Computed values

At the GFN1-xTB (tight binding) level, Si in C2/m (+1.6% biaxial strain in the (001) plane, other dimensions held) (remark: without LO-TO splitting) shows a highest phonon wavenumber at q = 0 (without LO–TO splitting) of 446 cm⁻¹. As measured, unstrained Si (Fd-3m) has a highest zone-centre phonon of 520 cm⁻¹ (Raman scattering).